First-principles data

DFT (PBE) run on Gd3CHSe2 (R3m) finished: net spin moment = 1.00 μ_B/atom
r2SCAN+rVV10 run on CsScBr3 (P63/mmc) finished: maximum magnetic moment on an individual atom = 0.35 Bohr magnetons, magnetization = 0.00 T, magnitude of the spin polarisation P at the Fermi energy = 0.0 %, E(lowest non-FM order) − E(FM) = -6 meV per magnetic atom
r2SCAN+rVV10 run on Cu2HgCl4 (I-42m, #121) finished: net spin moment = 0.00 μ_B/atom
r2SCAN+rVV10 run on CsTaN2Br6 (I-4m2, #119) finished: formation energy from the elements = -1.09 eV/atom
DFT (PBE) run on La2MoO5 (I4/m) finished: net spin moment = 0.00 μ_B/atom
PET-MAD scaled to r2SCAN, in a cluster expansion on structures that the potential relaxed and DFT didn't run on YRhPtSnSi (P4/nmm, #129), pair: Pt Rh finished: order–disorder transition temperature from an MLIP-based cluster expansion scaled to DFT = 2611 K, proportion of anti-site defects at 1000 K (MLIP-based CE, DFT-scaled) = 2.7 %, chemical ordering energy from a cluster expansion fitted to a machine-learning potential and rescaled to DFT = 61 meV/atom
r2SCAN+U+rVV10 run on CoVO4 (P2/c, #13) finished: density = 5.37 g/cm3, energy relative to competing phases = 52 meV/atom
HSE06 hybrid DFT run on BeCO3 (R3, #146) finished: calculated band gap Eg = 6.69 eV
r2SCANh run on ZnAlAsTe (Pmn21) finished: calculated band gap Eg = 2.23 eV
evGW0 run on claudetite (As2O3) (P21/c) finished: calculated band gap Eg = 6.23 eV [measured: band gap 4.0 eV (monoclinic)]
r2SCAN meta-GGA run on ScRu2Pd2Al3 (P-4m2, #115) finished: net spin moment = 0.00 μ_B/atom
r2SCAN meta-GGA run on K2BeFeO4 (I-4, #82) finished: formation energy from the elements = -1.93 eV/atom
r2SCAN+rVV10 run on KHgCl3 (Pnma, #62) finished: atomic volume = 26.0 A^3/atom
r2SCAN meta-GGA run on HfNi3 (R-3m, #166) finished: density = 11.70 g/cm3, energy relative to competing phases = -57 meV/atom, E_coh per atom = 5.58 eV/atom, electronic density of states at the Fermi level N(EF) = 0.24 per eV per atom
r2SCAN meta-GGA run on Mn3FeIr2 (I4_1md, #109) finished: net spin moment = 0.00 μ_B/atom
r2SCAN meta-GGA run on Sc4Sn3S12 (P2/m, #10) finished: calculated band gap Eg = 1.23 eV